DFT results

Task: estimate the HSE06+D3 result for ZnSrTe2 [I-42d, no. 122].
Answer: ΔE_f -1.1 eV/atom

Q: What does DFT (r2SCAN) give for K3AgMo4O12 [Im-3m]?
A: The ΔE_f is -2.1 eV/atom.

Q: What does DFT (r2SCAN) give for InY3As4 [Pm-3m, no. 221]?
A: The ΔE_f is -1.3 eV/atom.

Q: What does DFT (r2SCAN) give for V2Nb3Al10Li5N20 [P2_1, no. 4]?
A: The ΔE_f is -1.3 eV/atom.